GGA-PBEsol run on polar orthorhombic (Pca21) Hf0.5Zr0.5O2 with La on 6.25% of the cation sites and compensating vacancies on 1.56% of the O sites, (001) film at 0% biaxial strain, one quasi-random Hf15Zr15La2O63 cell (remark: not checked against measurements) finished: a-axis lattice parameter = 5.271 Å, b-axis length = 5.060 Å, cell parameter c = 5.102 Å
r²SCAN run on polar orthorhombic (Pca21) ZrO2 with Sr on 3.12% of the cation sites and compensating vacancies on 1.56% of the O sites, (111) film at 0% biaxial strain, one quasi-random Zr31SrO63 cell (remark: not checked against measurements) finished: a-axis lattice parameter = 5.296 Å, b-axis length = 5.078 Å, cell parameter c = 5.120 Å
GGA-PBEsol run on wz-AlN with a cation-site Lu concentration of 33.3%, (0001) film at -2% biaxial strain, one quasi-random Al32Lu16N48 cell (remark: not checked against measurements) finished: a-axis lattice parameter = 3.251 Å, cell parameter c = 5.217 Å
r²SCAN run on La–Ge co-doped polar o-phase Hf0.5Zr0.5O2 (Pca2_1) with La on 6.25% and Ge on 3.12% of cation sites, compensated by vacancies on 1.56% of O sites, stress-free, one quasi-random Zr15Hf14La2GeO63 cell (remark: not checked against measurements) finished: a-axis lattice parameter = 5.303 Å, b-axis length = 5.098 Å, cell parameter c = 5.128 Å